- the aqueous reaction H2O2 + Sn(OH)3(OGa(OH)2(H2O)) → Ga(OH)2(OOH)(H2O) + Sn(OH)4, undissociated molecules at 1 mol/L in pure water, no explicit solvent: ωB97M-V/SMD//B3LYP-D4 (remark: checked against only a few measurements) G(products) − G(reactants) at 25 °C 8.4 kJ/mol, electronic reaction energy ΔE 30.5 kJ/mol
- aqueous reaction HF + [B(OH)3(OSiH3)]⁻ → [BF(OH)3]⁻ + SiH3(OH), undissociated molecules at 1 mol/L in pure water, no explicit solvent: ωB97M-V/SMD//B3LYP-D4 (remark: ωB97M-V favors borates' fluorination far too much, to judge by measurements; the continuum hydrates HF too weakly; continuum solvation is poor at so high a charge) G(products) − G(reactants) at 25 °C -49.6 kJ/mol, electronic reaction energy ΔE -43.1 kJ/mol
- the aqueous reaction CH3C(O)OOH + H14OSi9 (SMILES O[Si]12[SiH2][SiH]3[SiH2][SiH]([SiH2][SiH]1[SiH2]3)[SiH2]2) → CH3COOH + H14O2Si9 (SMILES O[Si]12O[SiH]3[SiH2][SiH]([SiH2][SiH]([SiH2]3)[SiH2]1)[SiH2]2), undissociated molecules at 1 mol/L in pure water, no explicit solvent: ωB97M-V/SMD//B3LYP-D4 (remark: checked against only a few measurements) G(products) − G(reactants) at 25 °C -509.8 kJ/mol, electronic reaction energy ΔE -517.5 kJ/mol
- reaction H3PO4 + Si(OH)2(OSiH3)2 → Si(OH)2(OSiH3)(OP(O)(OH)2) + SiH3(OH) in aqueous solution, undissociated molecules at 1 mol/L in pure water, no explicit solvent: DLPNO-CCSD(T)/CBS//B3LYP-D4 plus ωB97M-V/SMD solvation (remark: checked against only a few measurements) G(products) − G(reactants) at 25 °C 15.6 kJ/mol